DFT results

monoclinic FeLi₂O₃ (space group #12) by DFT (r2SCAN) → heat of formation -1.86 eV/atom
monoclinic K₂SbAs₂ (space group #12) by DFT (PBE) → net magnetic moment μ 0.00 μB/atom